First-principles data

PtGeS [Pca21] by r2SCAN => energy of formation -0.69 eV/atom